Calculated properties

crystal  symmetry  system  theory  minimum N-Co distance [Å]  N offset from the closest perfect-lattice Co position (a vacancy) [Å]
Co  P63/mmc  N trapped at a vacancy, ferromagnetic, N next to 5 Co  RPBE  1.83  1.68